Computed values

Na2ReI3Br3, sheet by PBE (remark: doubtful: it includes the strain energy of another functional's geometry) → energy of mixing from Na2ReI6 and Na2ReBr6 as such sheets 2.278 meV/atom